When Ba2YMn3O7 [Pmmm] is calculated with PBEsol, the ρ is 6.28 g/cm^3 and the N(E_F) is 0.18 per eV per atom. We ran r²SCAN+U on In2O7Ti2 [Fd-3m] and found that its ρ is 5.89 g/cm^3. When MgCo2Tc2O8 [Imm2] is calculated with r²SCAN+U, the ρ is 5.49 g/cm^3 and the energy relative to competing phases is 122 meV/atom. We ran r²SCAN+rVV10 on O8SeTe3 [P-1] and found that its ρ is 5.60 g/cm^3, its energy relative to competing phases is -6 meV/atom and its cohesive energy (E_coh) is 3.79 eV per atom. We ran r2SCAN on Ga3PtSc4 [I4/mmm] and found that its ρ is 6.61 g/cm^3, its cohesive energy (E_coh) is 4.59 eV per atom and its N(E_F) is 0.31 per eV per atom. We ran r²SCAN+rVV10 on Ba2OTe [P4/nmm] and found that its ρ is 4.83 g/cm^3, its energy relative to competing phases is 257 meV/atom and its cohesive energy (E_coh) is 4.71 eV per atom. We ran r²SCAN+rVV10 on GeO5Sr3 [I4cm] and found that its ρ is 5.25 g/cm^3, its energy relative to competing phases is 18 meV/atom and its cohesive energy (E_coh) is 5.50 eV per atom. We ran r2SCAN on Fe4GeAs3 [Pm] and found that its ρ is 7.74 g/cm^3, its energy relative to competing phases is 59 meV/atom, its cohesive energy (E_coh) is 3.94 eV per atom and its N(E_F) is 0.49 per eV per atom. We ran r²SCAN+U on Cu2GdO8Sr2Ta [I4/mcm] and found that its ρ is 7.32 g/cm^3 and its energy relative to competing phases is 8 meV/atom. Experimentally, MoSe2 (P63/mmc) has a density of 6.9 g/cm³ (2H) and a cohesive energy of 4.55 eV per atom (heats of formation). When 2H-MoSe2 is calculated with r²SCAN+rVV10, the ρ is 6.72 g/cm^3, the energy relative to competing phases is 6 meV/atom and the cohesive energy (E_coh) is 4.55 eV per atom. We ran optB86b-vdW on Br2F4GeRb2 [I4/mmm] and found that its ρ is 4.06 g/cm^3 and its energy relative to competing phases is 48 meV/atom. We ran r²SCAN+rVV10 on Bi5KS8 [Cm] and found that its ρ is 5.59 g/cm^3 and its cohesive energy (E_coh) is 3.27 eV per atom. We ran r²SCAN+U on MnO4Ta [P-1] and found that its ρ is 7.51 g/cm^3 and its energy relative to competing phases is -4 meV/atom. We ran r2SCAN on Hf2NZr [P6_3/mmc] and found that its ρ is 10.96 g/cm^3, its energy relative to competing phases is 88 meV/atom, its cohesive energy (E_coh) is 6.76 eV per atom and its N(E_F) is 0.83 per eV per atom. We ran r2SCAN on CdS5Zn4 [P3m1] and found that its ρ is 4.29 g/cm^3, its energy relative to competing phases is 23 meV/atom and its cohesive energy (E_coh) is 3.10 eV per atom. When Cu2Si2Sm [I4/mmm] is calculated with r2SCAN, the ρ is 6.92 g/cm^3, the energy relative to competing phases is -88 meV/atom and the N(E_F) is 0.24 per eV per atom. When Ca3O12SrV4 [Pm] is calculated with r²SCAN+U+rVV10, the ρ is 4.61 g/cm^3 and the energy relative to competing phases is 15 meV/atom. When InLa3Te6 [P2_1/m] is calculated with r²SCAN+rVV10, the ρ is 6.34 g/cm^3, the energy relative to competing phases is 64 meV/atom and the cohesive energy (E_coh) is 4.50 eV per atom. When Ni4Re3 [I4/mmm] is calculated with r2SCAN, the ρ is 15.35 g/cm^3, the energy relative to competing phases is 141 meV/atom, the cohesive energy (E_coh) is 5.82 eV per atom and the N(E_F) is 0.95 per eV per atom. We ran r²SCAN+rVV10 on Hf2O12P2Se [Pc] and found that its ρ is 4.70 g/cm^3, its energy relative to competing phases is -1 meV/atom and its cohesive energy (E_coh) is 5.93 eV per atom. In the lab, Ga2MgO4 (spinel, Fd-3m) shows a density of 5.298 g/cm³ (X-ray density). We ran r2SCAN on Ga2MgO4 [P4_122] and found that its ρ is 5.35 g/cm^3, its energy relative to competing phases is -53 meV/atom and its cohesive energy (E_coh) is 5.07 eV per atom. We ran r²SCAN+rVV10 on Mg2O8Ti3 [P31c] and found that its ρ is 3.77 g/cm^3, its energy relative to competing phases is 52 meV/atom and its cohesive energy (E_coh) is 6.43 eV per atom. We ran r2SCAN on Be3CdSe4 [R3m] and found that its ρ is 4.78 g/cm^3, its energy relative to competing phases is 93 meV/atom and its cohesive energy (E_coh) is 3.62 eV per atom. We ran r2SCAN on B2O6Pb3 [P-1] and found that its ρ is 7.42 g/cm^3, its energy relative to competing phases is 43 meV/atom and its cohesive energy (E_coh) is 5.31 eV per atom.